Calculated properties

reaction CH3C(O)OOH + SiF2(OH)(CH3) → CH3COOH + SiF2(OH)(OCH3) in aqueous solution, non-ionized species at 1 mol·L⁻¹ in pure water, solvent not modeled explicitly; PBE0-D3(BJ)/SMD//B3LYP-D4 (remark: checked against only a few measurements); Gibbs free energy of reaction at 25 °C: -309.8 kJ mol⁻¹
a-GaZnO (Ga:Zn = 5:1), Ga atom (bonded to 4 O; 2.89 Å from the defect) at an O vacancy holding one H (charge +1; as H on metal; the missing O was bonded to 3 Ga; nearest metals Ga at 1.9 Å, Ga at 2.0 Å, Ga at 2.1 Å, Ga at 3.0 Å and Ga at 3.5 Å); r2SCAN (remark: such values missed their lab check; a learned potential made the glass; the sign means little, as η is near 1); ⁷¹Ga C_Q: 8.6 MHz; quadrupole asymmetry parameter η: 0.99
gas-phase protolysis Co(Me-amd)2 + N2H4 → Co(Me-amd)(NH2NH) + HMe-amd, HMe-amd: N,N'-dimethylacetamidine, Me-amd: N,N'-dimethylacetamidinate; ωB97X-D3(BJ) (remark: a ground state's spin is unsure); molar reaction entropy ΔrS at T = 298 K and p = 1 bar: 36.1 J/(mol K); ΔZPE_rxn: 0.3 kJ mol⁻¹
zinc-blende CdTe (space group F-43m), interstitial K; r²SCAN+rVV10 with HSE06 band edges (remark: a lower state may be missing); upper limit of the stable charge-state range: 1 e; lower end of the stable charge-state range: 0.00 e
B diffusion along the Σ5 (210)[001] symmetric tilt grain boundary in fcc Cu; RPBE (remark: the same calculation in r2SCAN missed its lab check); interstitial B migration energy along [001]: 0.83 eV
cubic strontium fluoride (SrF2) (space group Fm-3m), CaF2-type, under uniaxial tensile stress along [111]; r2SCAN; transverse strain along [1-10] at 15% tensile strain: -3.5 %; transverse strain along [1-10] at 17.5% tensile strain: -3.8 %; transverse strain along [1-10] at 20% tensile strain: -4.1 %
cassiterite (tin dioxide), N substituting for O, net spin moment: 2 μB for charge +1, 1 μB for charge 0; HISS + one-dimensional multiphonon theory with HSE06 coupling (remark: one charge is never the lowest (negative U); other routes probably dominate; such values missed their lab check badly, and real capture can be far faster); direct NMP electron capture cross section, 300 K, charge state +1: 1.3e-18 cm²; hole capture cross-section σp at 300 K via direct multiphonon emission, defect charge q = 0 before capture: 1.3e-17 cm²
reaction HfCp2Cl2* + H* → HfCp2Cl* + HCl* on Hf/N-terminated HfN(100); r²SCAN+rVV10//rev-vdW-DF2 (remark: the same calculation in rev-vdW-DF2 missed its lab check; only an estimate, as no saddle converged; a reactant or product has no intact minimum); barrier height from the separately adsorbed reactants: 2.35 eV
InP (F-43m) with Hg on 3.12% of the In sites (6.1×10²⁰ cm⁻³), periodic array of neutral dopants, at the undoped r2SCAN+rVV10 lattice, no spin-orbit coupling; HSE06 on r²SCAN geometries (remark: this method missed its lab check); calculated hole-induced band gap change in the pristine host (jellium model, equal carrier density): -0.007 eV; optical gap widening in a charged cell of the undoped host with as many holes and a uniform negative background: 0.332 eV; optical effective mass of the undoped host with the same number of holes in a jellium background: 0.495 m_e; unscreened plasmon energy of the undoped host at matched hole density in a homogeneous neutralizing background: 1.31 eV
an extra Ni atom in amorphous HfSiO4, charge +2, Fermi level at mid-gap, mean over cells' lowest sites; DD-PBE0 on r²SCAN geometries (remark: not checked against measurements; a learned potential made the glass); solution energy relative to a free Ni atom: -3.60 eV
ligand redistribution HfF4(g) + SiCl4(g) → HfClF3(g) + SiCl3F(g); ωB97X-D3(BJ); Hf–F bond distance (reacting bond, first reactant): 1.90 angstrom; Mayer bond order of the reacting Hf-F bond in the first reactant: 0.98; atomic charge of Hf in the first reactant from Hirshfeld population analysis: 1.07 e; reacting Si-Cl bond distance in reactant 2: 2.02 angstrom; BO_Mayer(Si–Cl) of the reacting bond in reactant 2: 1.25; Hirshfeld partial charge on the Si atom of the second reactant: 0.34 e
β-phase Si3N4 (0001) surface with areal densities of 6.0 NH2/nm² and 6.0 NH/nm², band of the Si-N stretch of NH2 bonded to Hf and Si (one mode per cell) at the reacting site after the step N-H* + Hf(NMe2)4 → N-Hf(NMe2)3* + HNMe2, simulation cell of 1.5 nm²; PBEsol (remark: the product may have lower forms); average length of the bonds undergoing the stretching vibration: 1.766 angstrom